DFT results

crystal & symmetry & method & net magnetization [Bohr magnetons per atom] \\
\hline
CeLa$_2$O$_4$Cl$_2$ & No. 139 & DFT-r2SCAN & 0.0 \\